Computed values

Within hybrid DFT (HSE06), the point defect Na_Al in α-alumina (charge 0, spin 1, about C1 symmetry, nucleus: Al with 6 O at 1.83 to 2.00 Å, 1.86 Å from the atom with the most spin, mean of 2 alike) (remark: the isotropic part lacks core polarization) is found to have an isotropic component of the aluminum-27 hyperfine interaction of -8.33 MHz and a ²⁷Al dipolar hyperfine coupling b (A∥ = a_iso + 2b) of 0.50 MHz.

Within r²SCAN on HSE06 geometries, Mg on Al's site next to Ti on Al's site in wurtzite AlN (P63mc) (charge +1, spin 1/2, about Cs symmetry, nucleus: Al with 4 N at 1.87 to 1.91 Å, 1.91 Å from the atom with the most spin, mean of 2 alike) (remark: the isotropic part lacks core polarization) is found to have an isotropic component of the aluminum-27 hyperfine interaction of -22.5 MHz and a ²⁷Al dipolar hyperfine coupling b (A∥ = a_iso + 2b) of 0.64 MHz.